First-principles data

ErSc2In3Se6 (space group C2/m) was studied in hybrid DFT (HSE06) (remark: 4f levels left out), where its calculated electronic band gap equals 0.68 eV. Within r2SCAN shifted to the HSE06 gap + spin-orbit coupling, BeTe (space group P42/mnm) is found to have a refractive index at 589 nm (E ⊥ c) of 2.72 and a real part of the refractive index for E ∥ c at 589 nm of 2.65. In the lab, BeTe (F-43m) shows a refractive index of 2.65 (at 589 nm). Y2Zn16Ga (space group R3m) was studied in DFT (r2SCAN) (remark: metallic, and in good metals electrons carry most of the heat), where its B/G equals 1.47, its longitudinal acoustic velocity equals 4.98 km/s, its shear wave velocity equals 2.97 km/s, its Debye velocity equals 3.29 km/s, its T_D equals 393 K and its amorphous limit of the lattice thermal conductivity equals 0.98 W/(m·K). Cs3MnBr5 (space group I4/mcm) was studied in r2SCAN+U+rVV10, where its net spin moment equals 0.56 μB per atom.